Calculated properties

Crystal & Symmetry & System & Functional & V/N [Å³/atom] \\
\hline
Au₂CuSn₃ & Cmc2₁, no. 36 & -1% biaxial strain in the (001) plane & PET-OMAD-S (machine-learned potential) & 20.9 \\